First-principles data

Task: estimate the hybrid DFT (HSE06) result for arsenopyrite-type FeAsSe(1 0 0) (10.7 Å thick film).
Answer: IP 5.42 eV

Q: What does DFT-PBEsol give for trigonal Rb2NaRhCl6(10-10) (P-3m1) (6.0 Å thick film)?
A: The IP is 5.17 eV.

Experiment gives In2O3 (Ia-3) an ionisation energy of 8.15 eV.
Q: What does DFT (r2SCAN) give for corundum-type In2O3(11-20) (5.5 Å thick film)?
A: The IP is 6.71 eV.

Q: What does DFT (r2SCAN) give for monoclinic Rb5Cl4I(1 0 0) (C2/m) (13.7 Å thick film)?
A: The IP is 4.64 eV.